Formula & System & Functional & Remark & Reaction energy with each species adsorbed separately [eV] \\
\hline
the reaction SiH3OCH(CH2N(CH3)2)(CH3)* → dmap* + SiH3* on Cu(111) & dmap: 1-dimethylamino-2-propoxide & RPBE//rev-vdW-DF2 & not checked against measurements & 0.78 \\